Simulation summary

- ordered Cd0.5Zn0.5Te (11-20) (P3m1), 11.3 Å film: PBE avg. NN distance rNN 2.707 Å, distance between the top and bottom atomic planes of the slab 9.793 Å, minimum distance between any two atoms 2.590 Å